Simulation summary

compound & space group & theory & remark & cell volume per atom [Å³/atom] \\
\hline
MgCuSTe & Cc & SevenNet-0 (machine-learned potential) & doubtful: it relaxed to a cell whose proportions differ from the given one's by over 8% & 24.4 \\